Calculated properties

1. TaSbO5 in Amm2: revPBE energy relative to the Cmcm order 32.43 meV/atom